copper(II) chromate (CuCrO4) (P-1, no. 2) was studied in r²SCAN+U+rVV10, where its ρ_calc equals 3.52 g/cc.

Within r2SCAN, SrLi2C3 (I4/mmm, no. 139) is found to have a decomposition energy ΔE_d (compound minus competing phases) of -51 meV atom⁻¹.

a Ta3Sr11O18(11-20) slab (P-3, no. 147) was studied in r2SCAN (remark: on (11−20), C next to Sr, H to O and Sr), where its r2SCAN activation energy for CH4 dissociation from the gas phase equals 0.71 eV, its r2SCAN activation energy for dissociation of adsorbed CH4 equals 0.93 eV and its r²SCAN transition state energy for dissociative chemisorption of CH4 equals 0.71 eV.

Within HSE06, ErY2CuO6 (P1) (remark: 4f levels left out) is found to have a theoretical E_g of 2.23 eV.

magnesium chromate (MgCrO4) (Pnma, no. 62) was studied in r2SCAN, where its formation energy per atom equals -2.23 eV atom⁻¹. In experiments on MgCrO4 (phase not stated), the formation enthalpy is -321.1 kcal/mol (298 K).

Zn4Cd4SeS7 (P1, no. 1) was studied in HSE06, where its theoretical minimum direct band gap equals 2.59 eV and its theoretical band gap with SOC equals 2.55 eV.

a Ga2Sc2ZnO7(10-10) slab (P6_3mc, no. 186) was studied in r2SCAN, where its surface energy per unit area equals 1.24 J/m².

Within DD-RSH-CAM, as a correction to r²SCAN+rVV10, the (010) surface of RbMo2O4F5 (Imm2) is found to have an IP (DD-RSH-CAM) of 11.87 eV and an E_vac − E_CBM (DD-RSH-CAM) of 4.81 eV.

Zn7SnS8H8Cl8 (P1, no. 1) was studied in r2SCAN, where its shear modulus μ equals 6 GPa and its tensile modulus equals 15 GPa.

Within r²SCAN+rVV10, TlBaCaY(C2O4)4·8H2O (C2, no. 5) is found to have a formation energy per atom of -1.50 eV atom⁻¹.

Within r2SCAN, ZrTh3O8 (R-3m, no. 166) is found to have a ρ_calc of 9.21 g/cc, a decomposition energy ΔE_d (compound minus competing phases) of 63 meV atom⁻¹ and a cohesive energy of the solid of 7.85 eV atom⁻¹.

Within r²SCAN+rVV10, PdRhTe4 (P21/c) is found to have a magnetization M of 0.00 Bohr magnetons per atom.